Simulation summary

INTh [P4/nmm, no. 129], I self-interstitial (I_i), under the most favorable growth conditions for the defect by r²SCAN+rVV10 with HSE06 band edges => formation energy with Fermi level at valence band top (charge +1) 2.18 eV, formation energy with Fermi level at valence band top (charge 0) 3.94 eV, formation energy with Fermi level at valence band top (charge -1) 6.06 eV
O8PbSe2U [Pmc21, no. 26], O self-interstitial (O_i), under the most favorable growth conditions for the defect by r²SCAN with HSE06 band edges (remark: further charges may be stable) => formation energy with Fermi level at valence band top (charge 0) 1.27 eV